[r²SCAN+rVV10 shifted to the HSE06 gap] C16H14O6Zn [P21]: photon energy hν at the 1 per micron onset of direct absorption = 3.51 eV, theoretical absorption onset relative to the band gap = 0.02 eV, photon energy hν at the 10 per micron onset of direct absorption = 3.51 eV, optical absorption coefficient for vertical transitions at a wavelength of 589 nm = 0.00 per μm, maximum theoretical PV efficiency for a 0.5-micrometer-thick absorber (direct absorption only) = 1.2 %
[DFT-r2SCAN] Mg5In [Cmmm]: imaginary part of the interband dielectric function at 0.5 eV = 86, imaginary part of the interband dielectric function at 0.75 eV = 78, imaginary part of the interband dielectric function at 1 eV = 56, imaginary part of the interband dielectric function at 1.25 eV = 46, imaginary part of the interband dielectric function at 1.5 eV = 32, imaginary part of the interband dielectric function at 2 eV = 12